wurtzite AlN, C atom occupying a N lattice site neighboring a Zr atom occupying an Al lattice site, charge +1, spin 1/2, about C3v symmetry, nucleus: N with 4 Al at 1.89 to 1.90 Å, 2.94 Å from the atom with the most spin, mean of 3 alike
functional: hybrid DFT (HSE06)
isotropic ¹⁴N hyperfine coupling a: 5.20 MHz
axial ¹⁴N hyperfine coupling b (A∥ = a + 2b): 2.86 MHz
net spin on the atom (in its Voronoi cell): 0.051 electrons
net s spin on the atom (in its PAW sphere): 0.003 electrons
net p spin on the atom (in its PAW sphere): 0.037 electrons

N2H4* on Mo(110) at an EtCp precoverage of 2.3 nm⁻², 1.75 nm² cell
functional: optB88-vdW//rev-vdW-DF2
remark: the same calculation in rev-vdW-DF2 missed its lab check on clean surfaces; the clean surface's cell may differ in width
change in adsorption energy from the clean surface (positive if weaker): 0.76 eV